Simulation summary

Crystal; Symmetry; Theory; Calculated minimum direct energy gap [eV]
tetragonal NaCa2Ta3O10; I-4m2; HSE06 hybrid DFT; 4.16
hexagonal CaHSI; P63mc; HSE06 hybrid DFT; 5.10